First-principles data

When an O atom (bonded to 1 In, 1 Ga and 1 Zn; 3.47 Å from the defect) at interstitial H (charge -1; as H on metal; nearest metals Ga at 1.6 Å, Zn at 3.1 Å, Zn at 3.2 Å, Ga at 3.2 Å and Zn at 3.3 Å) in InGaZnO<sub>4</sub> (amorphous, low density, 5.24 g/cm³) is calculated with LAK on r2SCAN geometries (remark: such values missed their lab check; a learned potential made the glass; usually not the lowest form at this charge), the NQCC C_Q for ¹⁷O is 5.01 MHz.